HSE06 predicts that ordered Ga₀.₅Al₀.₅Sb (space group P4̄m2) has a theoretical least direct gap of 1.22 eV, a theoretical band gap with spin-orbit coupling of 0.83 eV, a density of 4.85 g/cm³ and an energy above competing phases of 4 meV/atom. r²SCAN+rVV10 gives orthorhombic SiAs2 (space group Pbam) a theoretical least direct gap of 1.29 eV. r²SCAN+U predicts that calcium metavanadate (space group C2/m) has a theoretical least direct gap of 3.29 eV. r²SCANh predicts that ordered Ge₀.₇₅Si₀.₂₅O₂ (space group P3₂21) has a theoretical least direct gap of 5.69 eV, a density of 3.89 g/cm³ and an energy above competing phases of 49 meV/atom. HSE06 gives K2La2Ti3O10 (space group I4/mmm) a theoretical least direct gap of 3.76 eV and a theoretical band gap with spin-orbit coupling of 3.57 eV. In experiments on K2La2Ti3O10 (I4/mmm), the band gap is 3.5 eV.